Relaxed structures from a DFT study of a free-standing (0001) film of 6 cation layers cut from hexagonal (P-3m1) La2O3; indexed on a 3.9 × 3.9 × 6.1 Å cell, 2×2 cell, bare, doped with 1 Y for La per 53 Å² cell

They can include metastable forms, forms that only their symmetry keeps from distorting, and reference structures, such as a clean host or a free molecule. Many lattices were held, and may come from another functional. Learned potentials proposed many of the starting structures, and made any amorphous part.

A film (23 La, 36 O and 1 Y atoms), relaxed in r2SCAN+rVV10:
60
Lattice="7.8549 0 0 3.9274 6.8025 0 0 0 30.4" pbc="T T F"
O 1.948 1.127 7.015
O 5.876 1.123 7.056
O 3.908 4.531 7.055
O 7.843 4.53 7.057
La 3.904 2.257 7.648
La 7.848 2.256 7.648
La 5.875 5.671 7.648
La 9.803 5.663 7.657
O 0.007 0.005 9.151
O 3.892 0.004 9.151
O 1.95 3.368 9.151
O 5.875 3.394 9.169
La 5.876 1.133 10.631
La 3.918 4.525 10.63
La 7.834 4.525 10.63
La 1.949 1.127 10.65
O 3.913 2.26 11.302
O 7.84 2.261 11.301
O 5.876 5.662 11.301
O 9.804 5.661 11.267
O 1.948 1.127 13.113
O 5.877 1.126 13.064
O 3.913 4.528 13.064
O 7.84 4.528 13.063
La 3.927 2.267 13.736
La 7.827 2.269 13.735
La 5.877 5.646 13.735
La 9.804 5.661 13.725
O 5.877 3.394 15.189
O 9.803 3.433 15.236
O 7.873 6.776 15.235
O 11.735 6.776 15.237
La 1.949 1.126 16.662
La 5.876 1.114 16.733
La 3.902 4.534 16.734
La 7.851 4.534 16.734
O 3.925 2.267 17.349
O 7.828 2.267 17.35
O 5.877 5.646 17.35
O 9.804 5.661 17.435
O 1.949 1.126 19.014
O 5.877 1.103 19.219
O 3.893 4.539 19.22
O 7.861 4.539 19.222
La 3.863 2.231 19.804
La 7.891 2.23 19.805
La 5.877 5.719 19.805
La 9.805 5.662 19.86
O 0.187 0.109 21.251
O 3.71 0.112 21.252
O 1.951 3.157 21.253
O 5.876 3.392 21.427
Y 1.95 1.127 22.686
La 5.877 1.193 22.777
La 3.971 4.493 22.777
La 7.782 4.493 22.776
O 9.805 5.66 23.065
O 3.85 2.223 23.385
O 7.905 2.223 23.383
O 5.877 5.734 23.381

A film (23 La, 36 O and 1 Y atoms), relaxed in r2SCAN+rVV10:
60
Lattice="7.8549 0 0 3.9274 6.8025 0 0 0 30.5" pbc="T T F"
O 1.966 1.132 6.983
O 5.891 1.132 6.983
O 3.928 4.534 6.995
O 7.856 4.535 6.982
La 3.929 2.264 7.592
La 7.856 2.267 7.589
La 5.895 5.669 7.592
La 9.817 5.669 7.592
O 7.857 0.005 9.098
O 5.9 3.396 9.098
O 9.814 3.395 9.098
O 7.857 6.8 9.092
La 1.964 1.133 10.578
La 5.893 1.133 10.578
La 3.929 4.534 10.574
La 7.856 4.533 10.578
O 3.929 2.263 11.232
O 7.856 2.266 11.242
O 5.895 5.669 11.233
O 9.818 5.668 11.233
O 1.96 1.135 13.023
O 5.897 1.135 13.023
O 3.929 4.534 13
O 7.856 4.529 13.023
La 3.929 2.271 13.676
La 7.856 2.266 13.67
La 5.888 5.665 13.676
La 9.824 5.665 13.676
O 1.992 3.416 15.166
O 5.866 3.415 15.166
O 3.93 6.772 15.165
O 7.856 6.802 15.166
La 1.955 1.138 16.646
La 5.901 1.139 16.646
La 7.857 4.524 16.646
La 3.928 4.534 16.683
O 3.928 2.281 17.325
O 7.856 2.267 17.278
O 5.88 5.66 17.325
O 9.834 5.661 17.325
O 1.912 1.163 19.036
O 5.944 1.165 19.035
O 7.857 4.474 19.036
O 3.928 4.535 19.324
Y 7.856 2.267 19.648
La 3.928 2.195 19.73
La 5.955 5.703 19.731
La 9.759 5.706 19.731
O 3.929 0 20.985
O 7.854 0.316 21.166
O 6.166 3.245 21.166
O 9.548 3.244 21.166
La 3.928 4.533 22.479
La 1.87 1.188 22.637
La 5.987 1.188 22.637
La 7.856 4.426 22.637
O 3.929 2.321 23.056
O 5.845 5.641 23.053
O 9.867 5.641 23.054
O 7.857 2.267 23.518

A film (23 La, 36 O and 1 Y atoms), relaxed in r2SCAN+rVV10:
60
Lattice="7.8549 0 0 3.9274 6.8025 0 0 0 30.3" pbc="T T F"
O 1.961 1.144 7.011
O 3.916 4.531 7.009
O 7.861 4.531 7.01
O 5.889 1.135 7.102
La 3.908 2.279 7.641
La 7.871 2.279 7.641
La 9.816 5.649 7.641
La 5.888 5.669 7.627
O 9.816 3.401 9.113
O 5.889 3.456 9.151
O 3.975 6.773 9.152
O 7.808 6.776 9.152
La 1.961 1.126 10.635
La 5.887 1.134 10.582
La 3.935 4.541 10.636
La 7.846 4.539 10.635
O 3.922 2.27 11.26
O 7.855 2.268 11.259
O 5.892 5.67 11.333
O 9.818 5.665 11.26
O 5.887 1.134 12.964
O 1.961 1.124 13.101
O 3.937 4.542 13.102
O 7.845 4.54 13.101
La 3.964 2.246 13.722
La 7.812 2.244 13.721
La 5.893 5.67 13.718
La 9.817 5.714 13.722
O 4.041 0.067 15.178
O 7.728 0.074 15.182
O 5.892 3.259 15.181
O 1.964 3.403 15.273
La 1.963 1.16 16.627
La 3.901 4.522 16.626
La 7.875 4.523 16.627
Y 5.893 1.135 16.711
O 5.888 5.668 17.218
O 3.994 2.229 17.276
O 7.79 2.231 17.278
O 9.816 5.747 17.277
O 1.964 1.137 19.037
O 5.892 1.135 19.025
O 3.921 4.533 19.037
O 7.856 4.535 19.037
La 3.942 2.258 19.695
La 7.841 2.26 19.696
La 5.888 5.667 19.685
La 9.817 5.687 19.695
O 3.934 0.006 21.165
O 7.851 0.004 21.165
O 5.89 3.399 21.165
O 9.816 3.402 21.197
La 1.962 1.139 22.674
La 5.889 1.131 22.695
La 3.921 4.531 22.674
La 7.859 4.53 22.674
O 3.929 2.266 23.291
O 7.852 2.265 23.291
O 5.891 5.668 23.266
O 9.818 5.67 23.291
